{"compound": "the aqueous cleavage of the Ge-Si bond of GeH2(SiH3)-SiH3 (a cluster model of SiGe) by acid hydrolysis with H3O⁺", "system": "3 further explicit waters, etchant at 1 mol/L, direct path with no adduct", "method": "PBE0-D3(BJ)/SMD//B3LYP-D4", "remark": "this method missed its lab check", "Gibbs energy of the reactant complex relative to the separated reactants (25 °C) [kJ/mol]": 33.3, "Gibbs energy of the transition state relative to the separated reactants (Ge-O forms, Ge-Si breaks and 2 H transfers, 25 °C) [kJ/mol]": 198.6, "Gibbs energy of the product complex relative to the separated reactants (25 °C) [kJ/mol]": 48.0}
{"compound": "RhH(PF3)4(ads) → Rh(PF3)4(ads) + H(ads) on RhAl(110) with mixed Al/Rh termination", "method": "rev-vdW-DF2", "remark": "this method puts whole depositions too far uphill", "reaction energy (each species adsorbed separately) [eV]": -1.43}